DFT results

compound & space group & method & shortest Sb nearest-neighbor distance [Å] \\
\hline
AsSb & C2/m & r2SCAN+D3(BJ) & 2.710 \\